Calculated properties

With the bands' velocities (r²SCAN, with PBEsol's spin-orbit correction), we obtain for ThSbTe (space group P4/nmm, No. 129) a plasma energy in r2SCAN of 3.86 eV.
Calculations on Dy2Hg3Sn3 (space group Pmmm) with DFT (r2SCAN) yield a plasma energy in r2SCAN of 5.67 eV, a resistivity at 300 K of a square wire 8 nm wide in r2SCAN of 40.3 μΩ cm, a phonon-limited resistivity at 77 K by Ziman's formula in r2SCAN of 6.21 μΩ cm, a Drude lifetime of the electrons at 300 K of 5.54 fs, a rise of the phonon-limited resistivity with temperature at 300 K in r2SCAN of 0.340 % per K and a ratio of the highest to the lowest resistivity by direction in r2SCAN of 1.17.
Calculations on Zr8C4O3 (space group C2/m) with DFT (r2SCAN) yield a plasma energy in r2SCAN of 3.31 eV, a resistivity at 300 K of a square wire 8 nm wide in r2SCAN of 64.8 μΩ cm, a phonon-limited resistivity at 77 K by Ziman's formula in r2SCAN of 4.05 μΩ cm, a Drude lifetime of the electrons at 300 K in r2SCAN of 9.3 fs, a rise of the phonon-limited resistivity with temperature at 300 K in r2SCAN of 0.434 % per K and a ratio of the highest to the lowest resistivity by direction of 1.76.
Calculations on BaSn2 (space group P63/mmc) with DFT (r2SCAN) yield a plasma energy in r2SCAN of 3.45 eV, a resistivity at 300 K of a square wire 8 nm wide in r2SCAN of 77.7 μΩ cm, a phonon-limited resistivity at 77 K by Ziman's formula of 12.21 μΩ cm, a Drude lifetime of the electrons at 300 K in r2SCAN of 7.5 fs, a rise of the phonon-limited resistivity with temperature at 300 K in r2SCAN of 0.340 % per K and a ratio of the highest to the lowest resistivity by direction in r2SCAN of 1.16.
Calculations on Sm$_{2}$PdAs$_{2}$ (space group P6$_{3}$/mmc, No. 194) with DFT (r2SCAN) yield a plasma energy in r2SCAN of 1.92 eV, a resistivity at 300 K of a square wire 8 nm wide in r2SCAN of 141.7 μΩ cm, a phonon-limited resistivity at 77 K by Ziman's formula of 25.46 μΩ cm, a Drude lifetime of the electrons at 300 K in r2SCAN of 11.3 fs, a rise of the phonon-limited resistivity with temperature at 300 K in r2SCAN of 0.344 % per K and a ratio of the highest to the lowest resistivity by direction in r2SCAN of 4.03.